First-principles data

Crystal, Symmetry, Method, Remark, Energy of formation [eV per atom], expt.
sodium lanthanum indium chloride (NaLaIn₂Cl₆), #146, HSE06 hybrid DFT, -, -1.77, -
Zr₄Ti₄SiGe₃, #107, r2SCAN+SOC, -, -0.82, -
KNa₂SbSe₃S, #8, r2SCAN meta-GGA, -, -0.96, -
sodium mercury antimonide (NaHgSb), #129, r2SCAN+rVV10, doubtful: it includes the strain energy of another functional's geometry, -0.26, -
Bi₂O₃ (bismuth trioxide), #167, LAK, doubtful: it includes the strain energy of another functional's geometry, -1.30, Bi2O3 (P21/c): formation enthalpy = -573.9 kJ/mol
Sc₂CS, #122, PET-OMat-S+D3(BJ) (machine-learned potential), -, -1.07, -
YNi4Si, Cmmm, GAM, -, -0.58, -
scandium aluminum fluoride (ScAlF₆), #225, BLYP, doubtful: it includes the strain energy of another functional's geometry, -4.09, -
Zr₂Si (dizirconium silicide), #140, r2SCAN+SOC, -, -0.84, formation enthalpy = -210 kJ/mol (298 K)
antiperovskite La₃CSn, -, PET-MAD-S 1.6 (machine-learned potential), -, -0.62, -
LaPdSiN, #129, DFT (PBEsol), -, -1.23, -
AgCu₂PS₄, #121, PET-OMAD-S+D3(BJ) (machine-learned potential), -, -0.34, -
lead zinc tin telluride (Pb₂ZnSnTe₄), #160, DFT (PBEsol), -, -0.27, -
CaRu2GeP, I4mm, PET-OMat-S (machine-learned potential), -, -0.74, -
Hf3TiBi2P2, P3m1, PET-OMAD-S (machine-learned potential), -, -0.87, -
zirconium copper tin carbide (Zr₄CuSnC₂), #187, DFT (PBEsol), -, -0.67, -
LiGe₂H₃O₅, #1, MACE-MPA-0 (machine-learned potential), -, -1.40, -
Zn₂NF (zinc nitride fluoride), #141, DFT-LDA, -, -0.97, -
WPtCuZn, F-43m, DFT-LDA, doubtful: it includes the strain energy of another functional's geometry, 0.13, -
titanium palladium nitride (Ti₂PdN), #166, r2SCAN meta-GGA, -, -1.26, -
Sn₂S₃Se, #164, HSE06+D3(BJ), -, -0.57, -
Y-Pd-Cu compound YPdCu₄, #160, DFT (PBEsol), -, -0.30, -
NiIn2, I4/mcm, PET-OMat-S (machine-learned potential), -, -0.12, -
CsTlInNbTe₄, #23, DFT-LDA, doubtful: it includes the strain energy of another functional's geometry, -0.35, -
Mo-Ru compound MoRu₂, #194, PET-OMat-S (machine-learned potential), -, 0.05, -
cesium strontium indium iodide (CsSrInI₆), #149, PET-OMAD-S (machine-learned potential), -, -1.27, -
hafnium tantalum boride (HfTaB₄), #191, PET-OMAD-S (machine-learned potential), -, -0.90, -
InAl2P3, Pmn21, r2SCAN meta-GGA, -, -0.61, -
Sr3In, P4/mmm, r2SCAN+rVV10, -, -0.28, -
Sr₃SiO, #74, DFT (PBEsol), -, -1.38, -
MgHgZn₃S₃Te₂, #8, vdW-DF-cx, doubtful: it includes the strain energy of another functional's geometry, -0.63, -
half-Heusler HfRhAs, -, r2SCAN meta-GGA, -, -1.09, -